We ran RPBE ΔSCF on r²SCAN+rVV10 geometries on a surface Co atom (bonded to 9 Co, and to N of the adsorbate; 0.2 Å above the adsorbate-free surface's top heavy atom; one of 2 alike) beside intact adsorbed N2O on adsorbate-free Co (0001) facet (1.19 nm⁻² coverage) (remark: its calibration, in a metal, may not carry over; at best metastable, as a reacted form is lower; about the mean of a spin-split line) and found that its Co 2p3/2 binding energy (referenced to the Fermi level, calibrated to one measured line) is 778.18 eV.